Simulation summary

CaIrSn3(100) surface (I4mm, no. 107), 4.7 Å thin film by PET-OMAD-S (machine-learned potential) → surface formation energy 0.66 J/m2
Sc4PtCu2Ga (R-3m), (10-10) surface, 6.6 Å film by HSE06 (remark: doubtful: it includes the strain energy of another functional's geometry) → surface formation energy 1.54 J/m2
Rb2CaCl2I2(100) surface (I4/mmm, no. 139), 13.3 Å thin film by optB88-vdW (remark: doubtful: it includes the strain energy of another functional's geometry) → surface formation energy 0.31 J/m2
Heusler ScPd2In(110) surface (Fm-3m, no. 225), 9.2 Å thin film by vdW-DF3-opt1 (remark: doubtful: it includes the strain energy of another functional's geometry) → surface formation energy 1.38 J/m2
SrCuS2 (Cmcm), (001) surface, 6.8 Å film by HSE06 (remark: doubtful: it includes the strain energy of another functional's geometry) → surface formation energy 0.67 J/m2
CaYAuGe(110) surface (F-43m, no. 216), 10.1 Å thin film by r2SCAN+SOC → surface formation energy 0.82 J/m2
LaPdSb2(100) surface (P4/nmm, no. 129), 4.5 Å thin film by optB88-vdW (remark: doubtful: it includes the strain energy of another functional's geometry) → surface formation energy 0.83 J/m2
Cd4ZnSTe4(100) surface (Imm2, no. 44), 8.9 Å thin film by r²SCAN (remark: doubtful: it includes the strain energy of another functional's geometry) → surface formation energy 0.28 J/m2
Ba5Mg4Ga(101) surface (P4/mmm, no. 123), 8.1 Å thin film by r2SCAN+SOC (remark: doubtful: it includes the strain energy of another functional's geometry) → surface formation energy 0.47 J/m2
Mg2AgAlSe4(100) surface (I-42m, no. 121), 5.9 Å thin film by PBEsol → surface formation energy 0.70 J/m2
LuTlPo2 (R-3m), (11-20) surface, 4.4 Å film by WC (remark: doubtful: it includes the strain energy of another functional's geometry) → surface formation energy 0.38 J/m2
RbK5P2 (P3m1), (11-20) surface, 5.7 Å film by HISS (remark: doubtful: it includes the strain energy of another functional's geometry) → surface formation energy 0.16 J/m2